First-principles data

Within r2SCAN meta-GGA, F<sub>6</sub>Ni<sub>3</sub>O<sub>6</sub>V<sub>4</sub> in C2 is found to have a magnetization M of 0.10 μB/atom.
Within DFT (PBE), Ga<sub>6</sub>MgMn<sub>6</sub> in P6/mmm is found to have a DOS near E<sub>F</sub> (about ±0.4 eV) of 1.029 states/eV per atom, a spin polarisation near the Fermi level of 32.13 % and a largest local spin magnetic moment μ<sub>spin</sub> of 1.295 μB.
NbO<sub>8</sub>Sc<sub>2</sub>Ta in C2 was studied in DFT (PBEsol), where its formation enthalpy equals -3.20 eV/atom.
NiPt<sub>7</sub>Si<sub>8</sub> in Pm was studied in DFT (PBE), where its formation enthalpy equals -0.65 eV/atom.
Al<sub>3</sub>BiPSb in P3m1 was studied in DFT (PBE), where its calculated band-gap energy equals 0.00 eV.
Within DFT (PBEsol), AuGa<sub>3</sub> in Amm2 ((001) plane strained biaxially by +1.5%) is found to have a cell volume per atom of 17.8 Å^3/atom.
Within PBE0@PBE, O<sub>5</sub>WZr in Pm ((001) plane strained biaxially by +2%, remaining dimensions unchanged) is found to have a calculated band-gap energy of 3.09 eV.
A nanosheet of aluminium chloride (in-plane strain: +1%, biaxial) was studied in PET-OMat-S (machine-learned potential), where its softest optical mode frequency at q = 0 (negative if unstable) equals 103.4 cm⁻¹.
Pb<sub>3</sub>Si<sub>3</sub>Sn<sub>2</sub> in Pm ((001) plane strained biaxially by -1.6%) was studied in DFT (PBE), where its DOS near E<sub>F</sub> (about ±0.2 eV) equals 0.417 states/eV per atom and its mean biaxial stress (tension positive) equals -0.828 GPa.
dicesium trisulfide (Cs<sub>2</sub>S<sub>3</sub>) in Cmc2<sub>1</sub> ((010) plane strained biaxially by +2%) was studied in DFT-LDA, where its calculated smallest direct gap equals 1.216 eV.
Within DFT (PBE), IGZO (InGaZnO<sub>4</sub>) in R3m (-0.5% strain applied along the [11-20] axis) is found to have a cell volume per atom of 12.2 Å^3/atom.
ordered ZnSe<sub>0.5</sub>Te<sub>0.5</sub> in R-3m was studied in DFT-LDA, where its calculated density equals 7.110 g/cm3, its mean nearest-neighbour (NN) spacing equals 2.665 angstrom, its length of lattice vector a equals 3.782 angstrom, its c-axis length equals 19.08 angstrom and its average distance from the Zn site to its 6 nearest neighbors equals 2.703 angstrom.